| crystal | symmetry | system | theory | remark | result |
|---|---|---|---|---|---|
| GaAlB₂P₄ | Amm2, no. 38 | using the GaAlB₂As₄ cell parameters | HSE06 | - | computed bandgap energy 1.70 eV |
| Sb2S2Se | R-3m | - | LDA | doubtful: it relaxed to a cell whose proportions differ from the given one's by over 8% | bulk elastic modulus 52 GPa |
| Ba₃Sn₂PbO₉ | P3̄m1, no. 164 | - | LDA | doubtful: it includes the strain energy of another functional's geometry | E_f -2.46 eV/atom |
| BaIn₂PbO₆ | R3̄, no. 148 | - | GGA-PBEsol | - | isotropic shear modulus μ (Hill approximation) 38.26 GPa; VRH-averaged elastic modulus E 99.61 GPa; stiffness matrix element C11 185.8 GPa; stiffness matrix element C12 72.97 GPa; stiffness matrix element C13 37.56 GPa |
| B11 TiAu | P4/nmm | +0.8% uniaxial strain along [001] | PBEsol+DMFT | - | largest screened d-shell local moment in the paramagnetic phase 0.095 Bohr magnetons; instantaneous d-shell moment (maximum over sites) 1.657 Bohr magnetons; mass enhancement m*/m 1.153 |
| In₃ScAl₂Sb₆ | Pmm2, no. 25 | - | SevenNet-0 (machine-learned potential) | - | lowest zone-centre optic mode frequency (negative when imaginary) 27.41 cm^-1 |
| Al₃PBi₂ | P3m1, no. 156 | - | GGA-PBEsol | - | bulk elastic modulus 52 GPa |
| Ta4CN | C2/m | - | GGA-PBEsol | - | DOS within ~0.2 eV of EF 0.373 states/eV per atom; isotropic shear modulus μ (Hill approximation) 143.9 GPa; VRH-averaged elastic modulus E 368.7 GPa; directionally averaged bare plasma frequency 5.347 eV; direction-averaged ρλ 11.53 10⁻¹⁶ Ω m²; Poisson's ratio (Voigt–Reuss–Hill average) 0.281 |
| Ca₂AuAl₇ | P4̄m2, no. 115 | - | AM05 | doubtful | DOS within ~0.2 eV of EF 0.199 states/eV per atom |
| In4AsPSb2 | I-4 | +2% uniaxial strain along [001], other dimensions held | GGA-PBEsol | - | strain-induced change in total energy 2.644 meV/atom; longitudinal stress in uniaxial tension (+) or compression (−) 1.374 GPa |
| TaNi₅ | P6̄2m, no. 189 | ε_[0001] = -1.5%, uniaxial | r²SCAN | without LO-TO splitting | top zone-centre optical mode 311 cm^-1 |
| CoPtCu | P4/nmm, no. 129 | - | EAM (force field) | - | V/N 12.2 A^3/atom |